First-principles data

Crystal	Symmetry	System	Theory	Remark	Result
Ni5Pt6Mn	No. 71	-	PBEsol+DMFT	-	maximum PM-phase persistent d-shell moment 3.801 μB; largest instantaneous d-shell magnetic moment 3.934 μB
BeCuGaSe3	Cc	+1% biaxial strain in the (001) plane, other dimensions held	GGA-PBEsol	-	computed E_g^dir 0.806 eV
VRhAu	I4mm	-	vdW-DF-cx	-	DOS near E_F (about ±0.2 eV) 0.933 states/eV per atom; average band velocity magnitude at E_F 2.243 10⁵ m/s
Mn4HfTi	No. 164	-	HSE	-	cell volume per atom 12.9 A^3/atom
TlInF6	No. 143	-	GGA-PBEsol	doubtful	hole conductivity effective mass (directional harmonic mean) 2.388 mₑ
Ti3Pt3Ge2Si	Imm2	-	r²SCAN	doubtful	m_e* 0.57 mₑ
Cs3SbO4	No. 44	-	PET-MAD-S 1.6+D3(BJ) (machine-learned potential)	-	cell volume per atom 25.5 A^3/atom
CsNa2SbSe4	I-42m	-	HSE	-	computed E_g^dir 2.732 eV; hole conductivity effective mass (directional harmonic mean) 1.653 mₑ
BiNiO4	No. 109	-	r²SCAN	-	formation energy from the elements -0.92 eV/atom
Ag3CuRu2	Amm2	+1.5% biaxial strain in the (001) plane, other dimensions held	LDA	-	total magnetic moment per atom 0.15 Bohr magnetons per atom
silane	No. 217	under biaxial strain of -2.4% in the (111) plane, other dimensions fixed	HSE06+BSE	-	lowest direct exciton binding energy 1.839 eV; lowest optically allowed excitonic transition energy 6.391 eV; BSE refractive index at 589 nm 1.750
PbSi3	No. 59	-	LDA	-	DOS near E_F (about ±0.2 eV) 0.054 states/eV per atom